Calculated properties

A Zn atom (neighbours O at 1.92, 1.95 and 2.01 Å; H at 1.79 Å; nearest metal Zn at 2.80 Å; 1.79 Å from the defect) at an O vacancy holding one H (charge +1; as H on metal; the missing O was bonded to 1 In, 1 Ga and 1 Zn; nearest metals Zn at 1.8 Å, In at 2.0 Å, Ga at 2.8 Å, Zn at 3.0 Å and Zn at 3.3 Å) in low-density amorphous structure of InGaZnO<sub>4</sub> at 5.24 grams per cubic centimetre was studied in HSE06 on r2SCAN geometries (remark: such values missed their lab check; a learned potential made the glass; the structure isn't a minimum in HSE06), where its ⁶⁷Zn C_Q equals 17.6 MHz and its EFG asymmetry parameter η equals 0.60.